Computed values

| Crystal | Space group | Case | experiment | Functional | Remark | Highest optical phonon frequency at Γ [1/cm] |
|---|---|---|---|---|---|---|
| Ni3Pd | I4/mmm | - | - | PBEsol | without LO-TO splitting | 277 |
| Al2Ga3N4P | R3m, no. 160 | -1% isotropic strain within the (10-10) plane | - | PET-OMAD-S (machine-learned potential) | without LO-TO splitting | 752 |
| Rb2CaMgF6 | Fm-3m | at 3 GPa | - | HSE06 | without LO-TO splitting | 499 |
| Sc2PdGa3 | P3m1 | - | - | PET-MAD-S 1.6 (machine-learned potential) | without LO-TO splitting | 242 |
| AuCaSb | P6_3mc, no. 186 | ε_[1-100] = +1.2%, uniaxial | - | r2SCAN | without LO-TO splitting | 211 |
| AlCuPdRh | F-43m, no. 216 | - | - | r2SCAN | without LO-TO splitting | 286 |
| Ga4NP2Sb | P3m1, no. 156 | - | - | MACE-MPA-0 (machine-learned potential) | without LO-TO splitting | 484 |
| PtTa | P4/nmm, no. 129 | -1.5% isotropic strain within the (100) plane | - | EAM (force field) | without LO-TO splitting | 143 |
| Ag2NSr4 | I4/mmm, no. 139 | - | - | PET-OMat-S (machine-learned potential) | without LO-TO splitting | 263 |
| C | Fd-3m | +2.4% uniaxial strain along [111], other dimensions held | unstrained C (diamond, Fd-3m): highest zone-centre phonon = 1332 cm⁻¹ (single crystal, T2g, Raman) | r²SCAN+D4 | without LO-TO splitting | 1321 |
| ordered Hg0.25Cd0.75Te | Amm2, no. 38 | - | - | PBEsol | without LO-TO splitting | 147 |
| MoRu3Ti4 | P4/mmm, no. 123 | - | - | SevenNet-l3i5 (machine-learned potential) | without LO-TO splitting | 319 |